First-principles data

[PET-MAD-S 1.6+D3(BJ) (machine-learned potential)] K4In4As3P (space group P1): volume = 29.9 Å³/atom